r²SCAN predicts that orthorhombic SnScCuS3 in Cmc21, no. 36 has a volume per atom of 20 Å³ per atom.
r2SCAN+rVV10 gives trigonal Sn2BO3I in P321, no. 150 a volume per atom of 21 Å³ per atom.
rev-vdW-DF2 gives Sr2MgH6 in P-3m1 a volume per atom of 12 Å³ per atom.
r2SCAN+rVV10 gives tetragonal NaBr2 in I4/mmm, no. 139 a volume per atom of 29 Å³ per atom.